Computed values

FGaMoO4 in P4/nmm, No. 129 was studied in GGA-PBEsol, where its electron effective mass m* equals 1.41 m_0.